Simulation summary

Q: What does optB88-vdW//rev-vdW-DF2 give for splitting of chemisorbed CH2CHNH2 into adsorbed CHCHNH2 and a hydrogen adatom on Si-terminated NiSi2(111) (remark: not checked against measurements)?
A: The ΔEr (each adsorbed species calculated separately) is 0.06 eV.

Q: What does r2SCAN meta-GGA give for cleavage on the (100) plane of PbTe (space group Fm-3m) (cut between atomic planes 3.27 Å apart, with Pb and Te outermost on both sides) (remark: on a k-mesh that may miss the band edges)?
A: The computed Eg (rigid opening δ = 0.15 Å) is 1.38 eV, the computed Eg (rigid opening δ = 0.3 Å) is 1.37 eV, the computed Eg (rigid opening δ = 0.45 Å) is 1.35 eV, the computed Eg (rigid opening δ = 0.6 Å) is 1.32 eV, the computed Eg (rigid opening δ = 0.8 Å) is 1.28 eV and the computed Eg (rigid opening δ = 1.05 Å) is 1.24 eV.

Task: estimate the HSE06 on r2SCAN geometries result for an O atom (bonded to 3 In and 1 Zn at 2.14 to 2.21 Å) in amorphous InGaZnO_x (In/Ga/Zn molar ratio 3/1/2) (defect-free, quenched sample 4) (remark: such values missed their lab check; a learned potential made the glass).
Answer: C_Q(¹⁷O) -2.92 MHz

Task: estimate the HSE06 on r2SCAN+rVV10 geometries result for a free-standing (001) film of 6 cation layers cut from tetragonal (P42/nmc) HfO2 (indexed on a 3.6 × 3.6 × 5.2 Å cell, with 1 × (O added as a peroxide) on each face per 25 Å² cell) (remark: not checked against measurements; it may have no barrier to the lower form; only metastable).
Answer: surface energy σ (mean of both faces, relative to the crystal and free O2 at 0 K) 1.51 J m⁻², ΔE vs. bulk m-phase (P21/c) and free O2 at 0 K 554.5 meV per cation, ΔE per O added as peroxide (from bare film + O2, ΔE < 0 favourable) 0.290 eV, absolute electrostatic potential energy difference between the vacuum regions on either side of the slab 0.12 eV and ionisation potential shift relative to the clean slab (measured from the bulk valence band maximum, averaged over the two faces) -0.04 eV

Q: What does r2SCAN meta-GGA give for a Si vacancy near the interface of pseudomorphic Si0.5Ge0.5 on Si(001) (0.7 Å into the Si from interface 1, at a site bonded to 1 Ge + 3 Si) (remark: one site in one model; one charge is only metastable; the defect moves or rebonds away from this site; the same calculation in HSE06 missed its lab check)?
A: The Fermi level position above the Si0.5Ge0.5 VBM where the stable charge state changes between -1 and -2 is 0.32 eV.

Q: What does r2SCAN-D4//ωB97X-D3(BJ) give for the CF3O + CH3 dissociation channel of the isolated CF3OCH3 molecule (parent molecule: methyl trifluoromethyl ether) (remark: not checked against measurements)?
A: The bond dissociation energy (BDE) at 0 K is 3.76 eV.

Q: What does B2GP-PLYP-D3(BJ)//ωB97X-D3(BJ) give for the gas-phase dissociative electron attachment e⁻ + HfCl(OEt) → HfCl + OEt⁻ (remark: not checked against measurements; the spin-orbit correction may lower a closed shell slightly too much; spin-contaminated)?
A: The 0 K thermochemical limit for the reaction is 3.92 eV.

Q: What does scalar-relativistic r2SCAN give for the Cu + Cs system (two neutral atoms in free space) (lowest electronic state found, classical scattering by the repulsive part of the potential, Cs striking Cu at rest, by laboratory energy) (remark: not checked against measurements)?
A: The nuclear stopping cross section at 309 eV is 596 eV Å², the nuclear stopping cross section at 927 eV is 1140 eV Å², the nuclear stopping cross section at 3091 eV is 2160 eV Å² and the nuclear stopping cross section at 9274 eV is 3420 eV Å².

Task: estimate the CCSD(T)//ωB97X-D3(BJ) result for the gas-phase bond fission of AuCl(C2H4) yielding Au(C2H4) + Cl (remark: not checked against measurements).
Answer: bond dissociation energy (BDE) at 0 K 4.44 eV

Q: What does r2SCAN meta-GGA give for an O atom (bonded to 2 In and 2 Ga; 2.83 Å from the defect) at an O vacancy holding two H (charge 0; as two H on metals; the missing O was bonded to 1 In, 1 Ga and 2 Zn; nearest metals Zn at 2.0 Å, Zn at 2.0 Å, Ga at 2.5 Å, In at 2.8 Å and Zn at 3.1 Å) in amorphous InGaZnO_x (In/Ga/Zn molar ratio 2/1/2) (remark: such values missed their lab check; a learned potential made the glass; includes a lasting rearrangement of the glass)?
A: The C_Q(¹⁷O) is -2.48 MHz and the EFG asymmetry parameter η is 0.21.

Task: estimate the r2SCAN+rVV10 result for tetragonal P42/nmc ZrO2 with Ce substituting 37.5% of the cations (stress-free, one quasi-random Zr20Ce12O64 cell) (remark: not checked against measurements).
Answer: Hill-averaged bulk modulus 156 GPa and VRH shear modulus 62 GPa

Q: What does harmonic transition-state theory on rev-vdW-DF2 give for the reaction cyclo[CH2CH2CH2CHCH]* → cyclo[CH2CH2CHCHCH]* + H* on Al-terminated γ-TiAl(110) (remark: this method missed its lab check on barriers)?
A: The log10 of the forward rate coefficient in s⁻¹ at 200 °C is 1.7, the log10 of the forward rate coefficient in s⁻¹ at 300 °C is 3.5, the log10 of the forward rate coefficient in s⁻¹ at 400 °C is 4.8, the log10 of the backward rate constant in site⁻¹ s⁻¹ at 300 °C and unit coverages is 2.9 and the log10 of the reactive sticking coefficient at 300 °C is -8.3.

Q: What does DFT (PBEsol) give for P42/nmc-phase ZrO2 with 12.5% Ge on the cation sublattice, dopants filling neighbouring cation planes one by one, the planes normal to the c axis of the polar phase (stress-free, Zr28Ge4O64 cell) (remark: not checked against measurements)?
A: The shortest edge length of the pseudo-cubic unit cell is 5.019 Å, the intermediate pseudo-cubic cell parameter is 5.061 Å and the max(apc, bpc, cpc) is 5.177 Å.

Task: estimate the ωB97M-V/C-PCM//B3LYP-D4 result for the In-P bond-breaking step in wet etching of InP (modeled by the In(OH)2(H2O)-PH2 cluster) by liquid water (2 further explicit waters, in pure water, hydrolysis) (remark: this method missed its lab check; includes the metal's uptake of water; the metal may hold too few waters).
Answer: relative Gibbs energy of the pre-reactive complex (25 °C, separated reactants as zero) -13.8 kJ mol⁻¹, Gibbs free energy of the first transition state (H transfer) relative to the separated reactants at 25 °C 84.5 kJ mol⁻¹, Gibbs free energy of the intermediate (bond intact, no new ligand other than water on the metal) relative to the separated reactants at 25 °C 21.6 kJ mol⁻¹, Gibbs free energy of TS2 (In–P bond cleavage) relative to the separated reactants at 25 °C 36.5 kJ mol⁻¹ and relative Gibbs energy of the post-reaction complex (25 °C, separated reactants as zero) 40.5 kJ mol⁻¹

Task: estimate the DFT-LDA result for Mg-substituted wurtzite BeO (8.33% cation-site substitution) (stress-free, one quasi-random Be44Mg4O48 cell, single domain) (remark: not checked against measurements).
Answer: e33 piezoelectric coefficient 0.87 C/m², e31 piezoelectric coefficient -0.39 C/m², e15 piezoelectric coefficient -0.16 C/m² and e31,f piezoelectric coefficient of a substrate-clamped film -0.62 C/m²

Task: estimate the LAK on r2SCAN geometries result for an O atom (of a hydroxyl; neighbours Zn at 1.96 Å (which has 4 O), Zn at 1.96 Å (5 O); H at 0.974 Å; 0.97 Å from the defect) at interstitial H (charge -1; as a hydroxyl; nearest metals Zn at 2.4 Å, Zn at 2.4 Å, Zn at 2.6 Å, Zn at 2.7 Å and In at 2.7 Å) in amorphous In-Ga-Zn oxide (In:Ga:Zn = 1:3:6) (remark: such values missed their lab check; a learned potential made the glass; it may ionize in a larger cell; metals trap two of the electrons, and in HSE06 such forms are almost never as stable as charge +1).
Answer: C_Q(¹⁷O) -5.91 MHz and EFG asymmetry parameter η 0.64

Task: estimate the HSE06 on r2SCAN geometries result for an added Ru atom in a-Nb2O5 (charge +1, Fermi level at mid-gap, mean over cells' lowest sites) (remark: not checked against measurements; a learned potential made the glass; charge or spin leaves the guest in some cells; an electronic state is unsure).
Answer: dissolution energy with respect to a free Ru atom -4.89 eV

Task: estimate the LAK on r2SCAN geometries result for an In atom (with a share of the trapped electrons; neighbours O at 2.10, 2.13 and 2.59 Å; nearest metal In at 2.88 Å; 2.77 Å from the defect) at interstitial H (charge -1; as a hydroxyl; nearest metals Ga at 2.6 Å, In at 2.7 Å, In at 2.8 Å, In at 2.9 Å and Zn at 2.9 Å) in amorphous InGaZnO_x (In/Ga/Zn molar ratio 1/4/1) (remark: such values missed their lab check, which had only other elements; a learned potential made the glass; metals trap two of the electrons, and in HSE06 such forms are almost never as stable as charge +1; includes a lasting rearrangement of the glass).
Answer: quadrupole coupling constant C_Q of ¹¹⁵In -505 MHz and EFG asymmetry parameter η 0.86

Q: What does RPBE ΔSCF on r2SCAN+rVV10 geometries give for a surface Al atom (bonded to 6 Ru and 4 Al, and to C of the adsorbate; level with the adsorbate-free surface's top heavy atom) beside intact adsorbed CH2 on bare RuAl(110) (coverage 1.00 per nm²) (remark: its lab check passed, but had no case like this)?
A: The Al 2p3/2 core-level shift with respect to the substrate line is 0.58 eV.

Q: What does RPBE//r2SCAN+rVV10 give for the reaction AcOH → C2H3O2* + H* (by C-H scission; AcOH = acetic acid) on clean (110) surface of molybdenum (1.12 nm² cell) (remark: not checked against measurements)?
A: The ΔEr for forming the adsorbed products from the non-interacting reactants, with the surface annealed is -0.67 eV.

Task: estimate the transition-state theory on r2SCAN+rVV10 result for the reaction O-H* + MoF6 → O-MoF5* + HF at a full inhibitor layer of bis(dimethylamino)dimethylsilane (bound by SiMe2(NMe2)2 + H* → SiC4H12N* + C2H7N; 1.8 per nm²) on amorphous Al2O3 with 7.2 OH per nm² (1.11 nm² cell, gas at 10 Pa) (remark: not checked against measurements; from a constrained structure, not a true saddle; one patch of a glass that a learned potential made; the slab has a lower form; the top may be a constrained point on the way into the layer; with estimated vibrations).
Answer: log10(r_net / s⁻¹) per site at 250 °C, competing reactions neglected 0.4, log10(r_net / s⁻¹) per site at 400 °C, competing reactions neglected 0.2 and log10(r_net / s⁻¹) per site at 550 °C, competing reactions neglected 0.1

Q: What does CCSD(T)-corrected RPA+rSE//r2SCAN+rVV10 give for SiMe3Cl adsorbed on dried amorphous SiO2, with strained, exposed Si and 1.4 free OH per nm² (coverage 0.69 per nm², intact) (remark: not checked against measurements; one small patch, and a learned potential made the glass; the surface is metastable, as it has a lower form)?
A: The E_ads (negative for stable adsorption) is -0.60 eV.

Q: What does optB88-vdW on rev-vdW-DF2 geometries give for an ordered monolayer of the thiol C10H5F17S (R-SH → RS* + H*, R = 1H,1H,2H,2H-perfluorodecyl, H* on a surface anion) on clean monoclinic ZrO2(-111) (remark: this kind of calculation missed its lab check; at one density or more, protons moved, so the layer isn't quite the equation's product)?
A: The most favorable packing density by energy per molecule (2.25 or 3.38) is 2.25 molecules/nm².

Q: What does rev-vdW-DF2 give for the reaction CCH2OH* + O* → CCHOH* + OH* on the Ru(0001) surface (remark: not checked against measurements)?
A: The ΔEr (each adsorbed species calculated separately) is 0.28 eV.